Calculated properties

Within MS2, Al<sub>6</sub>AsN<sub>4</sub>P (Cm, no. 8) (remark: doubtful: it includes the strain energy of another functional's geometry) is found to have an excess enthalpy over a mechanical mixture of Cmc21 Al<sub>3</sub>N<sub>2</sub>P and Cmc21 Al<sub>3</sub>N<sub>2</sub>As of 1.814 meV atom⁻¹.